| Compound | Space group | System | Functional | Remark | Result |
|---|---|---|---|---|---|
| Sn<sub>3</sub>Sb<sub>2</sub>As | No. 139 | (001)-oriented surface, 17.9 Å thick film | HSE | - | computed E<sub>g</sub> 0.00 eV |
| phenacite-type Ge<sub>3</sub>N<sub>4</sub> | - | (10-10)-oriented surface, 13.9 Å thick film | LAK | - | VBM depth below vacuum 7.18 eV |
| CaGa<sub>4</sub>O<sub>7</sub> | No. 15 | Zn<sub>Ga</sub> center (site 2 of 2), on 1 of 8 sublattice sites | r2SCAN0 | - | computed largest spacing between adjacent energy levels near the Fermi level 3.347 eV; computed energy gap between occupied and unoccupied states 1.778 eV; net spin magnetic moment per cell 1 Bohr magnetons; largest atomic spin magnetic moment 0.630 Bohr magnetons |
| Zr<sub>2</sub>Mo<sub>3</sub>Ge<sub>4</sub> | No. 14 | - | HSE | - | density of states within about 0.4 eV of the Fermi energy 0.507 states/eV per atom |
| HfTi<sub>2</sub>Zn<sub>3</sub> | No. 123 | neutral Hf<sub>Ti</sub> center, 24-atom simulation cell | HSE | - | computed energy gap between occupied and unoccupied states 0.000 eV |
| NbVO<sub>5</sub> | No. 11 | (010)-oriented surface, 3.7 Å thick film | N12 | - | E<sub>vac</sub> − E<sub>CBM</sub> 4.76 eV |
| TiCo<sub>2</sub>Se<sub>3</sub> | No. 11 | neutral v<sub>Se</sub> center (next to 2 Co and 2 Ti), 24-atom simulation cell, with respect to the elemental phases | SevenNet-l3i5 (machine-learned potential) | doubtful: it includes the strain energy of another functional's geometry | defect formation energy 2.58 eV |
| Hf<sub>3</sub>NiO | No. 63 | - | PBEsol+DMFT | - | max. long-lived d moment (PM state) 0.029 Bohr magnetons; largest instantaneous d-shell moment m<sub>inst</sub> 1.064 Bohr magnetons; quasiparticle mass enhancement factor m*/m<sub>b</sub> 1.050 |
| Au4Al | I4/m | neutral Al vacancy, 25-atom cell | GGA-PBEsol | - | average outward displacement of the defect's nearest neighbors -0.100 Å; greatest distance moved by any host atom 0.102 Å |
| TaIr | I41/amd | - | mBEEF | doubtful: it includes the strain energy of another functional's geometry | formation energy from the elements -0.52 eV/atom |
| TaWMo | No. 42 | (100)-oriented surface, 4.8 Å thick film | GGA-PBEsol | - | density of states within about 0.2 eV of the Fermi energy 1.399 states/eV per atom |
| NiZnAs | No. 129 | - | r²SCAN | - | formation energy from the elements -0.25 eV/atom |
| HfS2Br2 | C2/m | - | LDA | doubtful: it includes the strain energy of another functional's geometry | formation energy from the elements -1.43 eV/atom |
| BaSr<sub>2</sub>Cu | - | slab model of the (11-20) surface, slab thickness of about 9 Å, indexed in the ordered cell, Ba atoms nearest the surface replaced with Ca | GGA-PBEsol | - | mean nearest-neighbour (NN) spacing 3.217 Å; vertical height h between the lowest and highest atoms 6.721 Å; nearest-neighbour distance from a substitution site to the rest of the slab 3.900 Å |
| BeCu2GeS4 | C2 | - | SCAN0 | - | computed E<sub>g</sub> 3.04 eV |
| ordered Cd<sub>2</sub>Sn<sub>0.5</sub>Ge<sub>0.5</sub>O<sub>4</sub> | No. 12 | neutral v<sub>O</sub> center (next to 3 Cd and 1 Sn), 28-atom simulation cell, with respect to the elemental phases | GGA-PBEsol | - | defect formation energy 2.92 eV |
| ZrCoPt<sub>2</sub> | No. 139 | (100)-oriented surface, 7.8 Å thick film | r²SCAN | - | mean nearest-neighbour (NN) spacing 2.722 Å; film thickness measured between the outermost atomic centers 6.146 Å; shortest nearest-neighbor distance 2.689 Å |
| LaCoIr | No. 74 | Pt<sub>Co</sub> center, 12.5% Pt doping | r²SCAN | - | density of states within about 0.4 eV of the Fermi energy 0.972 states/eV per atom |
| CuSeO<sub>4</sub> | No. 15 | Te<sub>Se</sub> center, on 1 of 6 sublattice sites | MACE-MPA-0 (machine-learned potential) | - | energy of substitution -0.46 eV |
| InGa<sub>4</sub>N<sub>4</sub>Sb | No. 44 | - | r²SCAN | - | cell volume per atom 14.7 Å3/atom |
| Si6CGe5 | P1 | neutral C-on-Ge antisite (site 3 of 3), 36-atom cell, from the pure elements | r2SCAN+rVV10 | doubtful: the cell isn't fully relaxed | defect formation energy 1.12 eV |
| Cu2CdGeSeS3 | Cm | - | r²SCAN | - | ρ 4.917 g cm⁻³; mean nearest-neighbour (NN) spacing 2.317 Å; unit-cell parameter a 7.877 Å; length of lattice vector b 7.865 Å; c 6.582 Å; conventional unit cell angle β 126.2 degrees |
| MgGaAlSe<sub>3</sub>Te | No. 1 | - | r²SCAN | - | bulk modulus B 37 GPa |
| SrHgO2 | - | (11-20) film, about 12 Å thick, with Mg for the outermost Hg | optB88-vdW | - | E<sub>vac</sub> − E<sub>CBM</sub> 1.98 eV |
| PtAu<sub>3</sub> | No. 139 | (100)-oriented surface, 4.1 Å thick film | GGA-PBEsol | - | computed E<sub>g</sub> 0.00 eV |
| Cs<sub>5</sub>CuBi<sub>2</sub> | No. 166 | (10-10)-oriented surface, 5.6 Å thick film | PET-MAD-S 1.6 (machine-learned potential) | - | surface energy σ 0.20 J m⁻² |
| ScAgZn2 | Fm-3m | Lu substituting for Sc, 1 in 8 | optB88-vdW | - | density of states within about 0.4 eV of the Fermi energy 0.399 states/eV per atom |
| TiNb<sub>14</sub>Al | No. 123 | - | HSE | - | density of states within about 0.4 eV of the Fermi energy 1.004 states/eV per atom |
| AgSbSe<sub>3</sub> | No. 12 | (100)-oriented surface, 6.8 Å thick film | LDA | doubtful: it includes the strain energy of another functional's geometry | surface energy σ 0.26 J m⁻² |
| SrMoO<sub>4</sub> | No. 14 | (001)-oriented surface, 10.5 Å thick film | HSE | - | VBM depth below vacuum 8.35 eV |
| Sc<sub>3</sub>Ni<sub>3</sub>LiZn<sub>2</sub>Al<sub>3</sub> | No. 44 | - | optB88-vdW | - | computed E<sub>g</sub> 0.00 eV |
| GaTaO4 | Pna21 | (010) surface, 4.6 Å film | GGA-PBEsol | - | VBM depth below vacuum 8.17 eV |